Calculated properties

crystal	space group	system	theory	remark	result	experiment
SrAlGe	P-6m2	-	r²SCAN	-	average DOS within approximately ±0.2 eV of the Fermi level 0.388 states/eV per atom; mean Fermi speed 6.177 10⁵ m/s	-
TiGeSi	F222	(110) surface, 4.2 Å film	PBEsol	doubtful	average DOS within approximately ±0.2 eV of the Fermi level 0.454 states/eV per atom	-
ZrVC₂ (10-10) surface	No. 166	5.4-Å-thick slab	r²SCAN	-	average DOS within approximately ±0.2 eV of the Fermi level 0.440 states/eV per atom	-
NiSi	-	(001) film, about 8 Å thick, with Ge for the outermost Si	LDA	doubtful	average DOS within approximately ±0.2 eV of the Fermi level 0.407 states/eV per atom	-
FeNiB₂ (010) surface	No. 38	8.4-Å-thick slab	PBE	-	average DOS within approximately ±0.2 eV of the Fermi level 0.544 states/eV per atom; spin polarisation near the Fermi level -22.60 %; largest single-site spin moment (m_max) 1.706 μB	-
Co₃NiCu₂	No. 12	-	LDA	-	average DOS within approximately ±0.2 eV of the Fermi level 1.319 states/eV per atom; spin polarisation near the Fermi level -71.15 %; largest single-site spin moment (m_max) 1.464 μB	-
HfSnSe₄	No. 12	nanosheet, 1-layer slab	LDA	-	average DOS within approximately ±0.2 eV of the Fermi level 0.219 states/eV per atom	-
TaWS2Se2	Pm	sheet, 2 layers	r2SCAN+rVV10	-	average DOS within approximately ±0.2 eV of the Fermi level 0.449 states/eV per atom	-
FeSi	-	slab model of the (001) surface, thickness of about 9 Å, with substitution of the outermost Fe by Ni	PBE	-	average DOS within approximately ±0.2 eV of the Fermi level 0.632 states/eV per atom	-
LuLa	-	slab model of the (11-20) surface, thickness of about 11 Å, with substitution of the outermost La by Sc	optB88-vdW	-	average DOS within approximately ±0.2 eV of the Fermi level 1.853 states/eV per atom	-
LiAg₃	No. 139	-	LDA	-	average DOS within approximately ±0.2 eV of the Fermi level 0.282 states/eV per atom; mean Fermi speed 10.82 10⁵ m/s	-
Mo	-	slab model of the (110) surface, thickness of about 9 Å, with substitution of the outermost Mo by W	PBE	-	average DOS within approximately ±0.2 eV of the Fermi level 0.750 states/eV per atom	-
YPb3	Pm-3m	-	LDA (VWN)	doubtful	average DOS within approximately ±0.2 eV of the Fermi level 0.581 states/eV per atom	-
ordered Ta₀.₇₅Nb₀.₂₅C (010) surface	No. 12	4.7-Å-thick slab	PBEsol	-	average DOS within approximately ±0.2 eV of the Fermi level 0.626 states/eV per atom	-
TaW₂Mo	No. 15	-	r2SCAN+rVV10	doubtful	average DOS within approximately ±0.2 eV of the Fermi level 0.364 states/eV per atom	-
FeF₂	No. 136	-	PBE	not the ground state	average DOS within approximately ±0.2 eV of the Fermi level 0.457 states/eV per atom; spin polarisation near the Fermi level -100 %; largest single-site spin moment (m_max) 3.674 μB	ordered moment = 4 μB (for Fe, 23 K)
CsCl-type ScAg (110) surface	-	9.6-Å-thick slab	PBEsol	-	average DOS within approximately ±0.2 eV of the Fermi level 1.062 states/eV per atom	-
TiMo (010) surface	No. 65	7.0-Å-thick slab	PBE	-	average DOS within approximately ±0.2 eV of the Fermi level 1.291 states/eV per atom	-
Hf₂Ti₇ (010) surface	No. 38	20.4-Å-thick slab	LDA	-	average DOS within approximately ±0.2 eV of the Fermi level 1.237 states/eV per atom	-
B33 ZrNi (001) surface	-	8.1-Å-thick slab	PBEsol	-	average DOS within approximately ±0.2 eV of the Fermi level 0.935 states/eV per atom	-
Cu2Al3	I4/mmm	(101) surface, 10.9 Å film	r²SCAN	-	average DOS within approximately ±0.2 eV of the Fermi level 0.369 states/eV per atom	-
TiAl (11-20) surface	No. 187	10.0-Å-thick slab	PBEsol	-	average DOS within approximately ±0.2 eV of the Fermi level 0.834 states/eV per atom	-
marcasite FeTe₂ (001) surface	-	9.6-Å-thick slab	RPBE	doubtful	average DOS within approximately ±0.2 eV of the Fermi level 0.753 states/eV per atom	-
Ta₃CN₂ (010) surface	No. 38	4.6-Å-thick slab	RPBE	-	average DOS within approximately ±0.2 eV of the Fermi level 1.062 states/eV per atom	-